Computed values

With DFT-r2SCAN, we obtain for Co2FePdSe6 in R3 a Curie–Weiss temperature of 57 K.
Calculations on Ba2NiPtO6 in Fm-3m with DFT-r2SCAN yield a Curie–Weiss temperature of 293 K.
With DFT-r2SCAN, we obtain for ZrMn4Al in F-43m a Curie–Weiss temperature of -1560 K.
With DFT-r2SCAN, we obtain for PtIrO4 in Cmmm a Curie–Weiss temperature of 4.6 K.
With DFT-r2SCAN, we obtain for Ti2PtIn in P4/mmm a Curie–Weiss temperature of 258 K.
With DFT-r2SCAN, we obtain for LaVO3 in Imma a Curie–Weiss temperature of 66 K. In the lab, LaVO3 (Pnma) shows a Curie-Weiss temperature of -665 K.
Calculations on RhTi2Te4 in C2/m with DFT-r2SCAN yield a Curie–Weiss temperature of 14 K.
Calculations on TiFe2P2 in P-3m1 with DFT-r2SCAN (remark: The state that began with all its spins parallel has moments of quite other sizes, and lies 35 meV per spin above this order in r2SCAN, which is far more than in the model. So its spins don't follow the model, and none of these values can be relied on) yield a Curie–Weiss temperature of 239 K.